Computed values

r2SCAN+rVV10 gives K3BP2 (C2/c) a K-projected ⟨ωph⟩ of 106 cm⁻¹, a B-projected ⟨ωph⟩ of 577 cm⁻¹ and a P-projected ⟨ωph⟩ of 214 cm⁻¹.